Computed values

| formula | space group | case | functional | remark | result |
|---|---|---|---|---|---|
| 4H-silicon carbide | P6<sub>3</sub>mc | F<sub>i</sub>-V<sub>Si</sub>, 4H polytype, charge -2, Cs symmetry | HSE06 at r2SCAN's lattice | - | F-C bond distance at the defect site 1.406 angstrom |
| bare W(110) slab | - | F atom (in CF; bonded to C) of reacted CF3 (split into CF (on W) and 2 × F (on W)), coverage 0.88 per nm² | r2SCAN+rVV10 | other products may be lower | F-C bond distance 1.36 angstrom; height h above the top non-H atom of the adsorbate-free slab 2.6 angstrom |
| amorphous Si<sub>2</sub>N<sub>2</sub>O slab with 1.7 NH<sub>2</sub>/nm², 3.4 OH/nm² and 3.4 NH/nm² on its surface | - | F atom (in C2HF3O2; bonded to C; one of 3 alike) of reacted CF3COOH (inserted into a surface Si-N bond), coverage 0.85 per nm² | r2SCAN+rVV10 | one small patch, and a learned potential made the glass; the surface is metastable, as it has a lower form; other products may be lower | F-C bond distance 1.35 angstrom; height h above the top non-H atom of the adsorbate-free slab 2.1 angstrom |
| clean monoclinic HfO<sub>2</sub>(-111) surface | - | F atom (in C2F3O2; bonded to C; one of 3 alike) of reacted CF3COOH (split into C2F3O2 (on Hf) and H (on O)), coverage 0.76 per nm² | r2SCAN+rVV10 | other products may be lower | F-C bond distance 1.33 angstrom; height h above the top non-H atom of the adsorbate-free slab 2.7 angstrom |